First-principles data

At the DFT-r2SCAN level, a rhombohedral Hg1 Ni1 O3(10-11) slab in R-3c shows an E_surf of 1.02 J m-2.
According to r²SCAN+rVV10, an orthorhombic Ba1 Cu1 Li3 Te3(100) slab in Pmm2 has an E_surf of 0.50 J m-2.
At the DFT-r2SCAN level, a monoclinic K1 La5 Li1 Mo1 O18 Tc4(010) slab in Pc shows an E_surf of 1.30 J m-2.
According to r²SCAN+rVV10, the (102) surface of In2Ge2Te in I41/amd has an E_surf of 0.69 J m-2.
At the DFT-r2SCAN level, the (111) surface of ScZrFe4 in F-43m shows an E_surf of 2.26 J m-2.
At the DFT-r2SCAN level, a cubic Pd12 Ti1 Y3(100) slab in Im-3m shows an E_surf of 1.75 J m-2.
According to DFT-PBEsol, an orthorhombic Ca3 Cu1 N3 Ni2(201) slab in Cccm has an E_surf of 1.58 J m-2.
At the r²SCAN+rVV10 level, a monoclinic Cd5 F5 H6 O7 Tl1(100) slab in Pm shows an E_surf of 0.74 J m-2.